diffusion of the pair of substitutional W and a vacancy on Cu sites along the (211) twin boundary in θ-CuAl2 by r2SCAN (remark: not checked against measurements; the defect's lowest form includes an antisite, and might come apart) -> defect segregation energy, E_seg, from the CuAl₂ bulk to the boundary (negative for attraction) -1.05 eV